Compound	Space group	Case	Method	Formation energy E_f [eV]
Al2Ga3N4P	Cm, No. 8	Va_Ga^{0} (site 3 of 3), relative to the pure elements, supercell of 30 atoms	PET-OMat-S (machine-learned potential)	2.01